We ran RPBE on a single Mo adatom on the Ru_0.75Mg_0.25 top layer of Ru(0001) (remark: not checked against measurements; the added element's arrangement is assumed) and found that its adatom migration barrier for hopping in the most favorable direction is 2.276 eV and its activation energy for adatom exchange with a surface atom is 2.558 eV.